DFT results

Q: What does HSE06 give for O-vacancy defect near the interface of an amorphous Al<sub>2</sub>O<sub>3</sub> film on amorphous SiO<sub>2</sub> (5.9 Å into the amorphous SiO2 from interface 1, at a site bonded to 2 Si) (remark: one site in one model; not converged with the cell's size; this method missed its lab check)?
A: The Franck–Condon (vertical) transition level from charge +2 to +1, above E<sub>v</sub> of a-Al<sub>2</sub>O<sub>3</sub> is 4.64 eV, the relaxation energy after the vertical transition from charge +2 to +1 is 2.28 eV, the Franck–Condon (vertical) transition level from charge +1 to +2, above E<sub>v</sub> of a-Al<sub>2</sub>O<sub>3</sub> is 0.28 eV, the relaxation energy after the vertical transition from charge +1 to +2 is 2.08 eV and the ΔQ between the relaxed geometries of charge states +2 and +1 is 4.7 amu^½ Å.